DFT results

* Sb2AsS2 in C2/m, #12, Al_{Sb} center (3-fold site), 1 in 12: r²SCAN+D3(BJ) lattice parameter a 10.88 angstrom, lattice parameter b 3.955 angstrom, c-axis length 12.13 angstrom, mean dopant–neighbour distance over the 3 closest atoms 2.456 angstrom, atomic volume change ΔΩ/Ω0 -2.182 %
* V6GeSb in Pm-3, P substituting for Sb, 1 in 4: r2SCAN meta-GGA lattice parameter a 4.787 angstrom, mean dopant–neighbour distance over the 12 closest atoms 2.593 angstrom, atomic volume change ΔΩ/Ω0 -2.378 %
* La3CrAl3Ge2 in P-62m: r2SCAN meta-GGA lattice parameter a 7.277 angstrom, c-axis length 4.479 angstrom, ρ_calc 5.618 g/cm³, nearest-neighbor distance averaged over all atoms 2.873 angstrom, shortest interatomic contact 2.794 angstrom
* antiperovskite Cu4N in Pm-3m, #221: r2SCAN meta-GGA lattice parameter a 3.826 angstrom, ρ_calc 7.950 g/cm³, nearest-neighbor distance averaged over all atoms 2.072 angstrom, average distance from Cu to its 2 nearest neighbors 2.111 angstrom
* GaCuZrGe in P4/nmm, #129: r2SCAN meta-GGA lattice parameter a 3.830 angstrom, c-axis length 9.013 angstrom
* Ag2CaGeS4 in I222, #23: r2SCAN meta-GGA lattice parameter a 6.832 angstrom, lattice parameter b 7.145 angstrom, c-axis length 7.167 angstrom, ρ_calc 4.335 g/cm³, nearest-neighbor distance averaged over all atoms 2.376 angstrom, average distance from Ag to its 5 nearest neighbors 2.694 angstrom
* Y2La4O9 in P1, #1: HSE06 hybrid DFT lattice parameter a 3.857 angstrom, lattice parameter b 6.044 angstrom, c-axis length 10.10 angstrom
* palladium diselenide (PdSe2) in Pa-3, #205, Ca_{Pd} center, 1 in 8: r2SCAN meta-GGA lattice parameter a 6.332 angstrom, mean dopant–neighbour distance over the 6 closest atoms 2.902 angstrom, atomic volume change ΔΩ/Ω0 4.690 %
* PbRa2TeO6 in Fm-3m, #225, Al_{Pb} center, 1 in 4: r2SCAN meta-GGA lattice parameter a 8.625 angstrom, mean dopant–neighbour distance over the 6 closest atoms 2.119 angstrom, atomic volume change ΔΩ/Ω0 -4.349 %
* CuAu2Pd5 in I4/mmm, #139, Ag_{Pd} center (next to 4 Au and 8 Pd), 1 in 20: r2SCAN meta-GGA lattice parameter a 5.527 angstrom, c-axis length 7.990 angstrom, mean dopant–neighbour distance over the 12 closest atoms 2.795 angstrom, atomic volume change ΔΩ/Ω0 0.448 %
* CdCu2SiSSe3 in Cm, #8: r2SCAN meta-GGA lattice parameter a 8.001 angstrom, lattice parameter b 8.030 angstrom, c-axis length 6.657 angstrom
* Gd7O12 in R-3, N substituting for O (3-fold site), 1 in 24: DFT (PBEsol) (remark: doubtful) lattice parameter a 10.04 angstrom, c-axis length 9.331 angstrom, mean dopant–neighbour distance over the 3 closest atoms 2.375 angstrom, atomic volume change ΔΩ/Ω0 0.444 %